DFT results

At the BEEF-vdW on rescaled rev-vdW-DF2 geometries level, interstitial nitrogen just below the molybdenum (100) surface (1.3 N atoms/nm², lowest-energy site within 2.15 Å below the surface) (remark: the same calculation in rev-vdW-DF2 missed its lab check on pure metals; run without spin, though it may be magnetic; reference state: run without spin, though it may be magnetic) shows an energy relative to N on the surface of 2.10 eV.